First-principles data

## tantalum(V) oxide (Pmmn), substitutional Rh impurity at the Ta site, with 12.5% rhodium
LDA results
calculated gap between filled and empty levels: 0.054 eV

## BiSb₂Te₃ (P3̄m1), substitutional I impurity at the Te site (next to 3 Sb), 1 out of 18
LDA results
calculated gap between filled and empty levels: 0.000 eV

## Pb4Se3Te (I4/mmm), neutral Pb-on-Se antisite (site 2 of 2), 40-atom cell
r2SCAN results
calculated gap between filled and empty levels: 0.000 eV

## Ga₃AlAs₂Sb₂ (Pm), substitutional Pb impurity at the Ga site (site 3 of 3), 1 out of 12
LDA results
calculated gap between filled and empty levels: 0.000 eV

## epsilon-indium(II) selenide, substitutional Mn impurity at the In site (site 1 of 2), 1 out of 16
LDA results
calculated gap between filled and empty levels: 0.000 eV

## filled skutterudite ThRu₄P₁₂, substitutional As impurity at the P site, 1 out of 24
HSE12s results
calculated gap between filled and empty levels: 0.149 eV

## MgCd₂S₃ (P3m1), substitutional N impurity at the S site (site 1 of 6), 1 out of 18
DD-r2SCANH results
calculated gap between filled and empty levels: 0.000 eV

## MnPdO₄ (P2₁/c), substitutional Pt impurity at the Pd site, 1 out of 6
LDA results
calculated gap between filled and empty levels: 0.000 eV

## tungstic oxide (Pm3̄m), substitutional Cu impurity at the W site, with 12.5% copper
r2SCAN results
calculated gap between filled and empty levels: 0.000 eV

## GaAl₂BP₄ (P3m1), neutral Ga antisite on the P site (next to 1 B), 32-atom supercell
DD-PBE0 results
calculated gap between filled and empty levels: 0.000 eV

## Ga₆P₅Sb (P3m1), neutral Ga antisite on the P site (site 1 of 5), 48-atom supercell
BEEF-vdW results
calculated gap between filled and empty levels: 0.000 eV

## Ba2InGaO5 (Ima2), Zn substituting for Ga, 1 in 4
HSE06 results
remark: doubtful: the run may have ended in a false, metastable or unconverged electronic or spin state
calculated gap between filled and empty levels: 0.000 eV
net spin moment of the cell: 0.500 μB
largest spin moment on one atom: 0.151 μB

## In₆AlAs₄Sb₃ (Cm), substitutional Pb impurity at the In site (site 3 of 6), 1 out of 18
vdW-DF2 results
calculated gap between filled and empty levels: 0.000 eV

## stannite Cu2ZnSiTe4 (I-42m), C substituting for Si, 1 in 5
GW (G0W0 from r2SCAN) results
calculated gap between filled and empty levels: 0.468 eV

## tiemannite (mercury(II) selenide), substitutional Sn impurity at the Se site, with 25% tin
LC-ωPBE results
calculated gap between filled and empty levels: 0.000 eV
net spin moment of the cell: 1.999 μB
largest spin moment on one atom: 0.538 μB

## Cu2MnGeS4 (Pmn21), neutral S vacancy (site 3 of 3), 32-atom cell
PBEsol results
calculated gap between filled and empty levels: 0.149 eV
calculated widest gap near the Fermi level: 0.404 eV
lab value: undoped Cu2MnGeS4 (Pmn21): band gap = 1.9 eV

## Hg3Te2Cl2 (I213), As substituting for Te, 1 in 8
DD-RSH-CAM results
calculated gap between filled and empty levels: 1.525 eV
net spin moment of the cell: 1 μB
largest spin moment on one atom: 0.332 μB

## Ga₇AlP₂Sb₆ (R3m), substitutional Sn impurity at the Ga site (site 1 of 7), with 3.57% tin
HSE06 results
calculated gap between filled and empty levels: 0.000 eV

## Hg₂Zn₂Se₃Te (P4̄m2), neutral Se antisite on the Te site, 32-atom supercell
PBEsol results
calculated gap between filled and empty levels: 0.000 eV

## Sn2Ge7Si7 (Pm), Sb substituting for Sn (next to 3 Ge and 1 Si), 1 in 4
r2SCAN results
calculated gap between filled and empty levels: 0.000 eV

## hafnium pentatelluride (Cmcm)
PBEsol results
calculated gap between filled and empty levels: 0.000 eV

## HfPdSi (Pnma), substitutional W impurity at the Hf site, with 25% tungsten
LDA results
calculated gap between filled and empty levels: 0.000 eV

## Cd₅ZnS₃Se₃ (Pm), neutral native Cd interstitial, 24-atom supercell
AM05 results
calculated gap between filled and empty levels: 0.000 eV

## In₇PAs₄Sb₂ (R3m)
r2SCAN+rVV10 results
calculated gap between filled and empty levels: 0.000 eV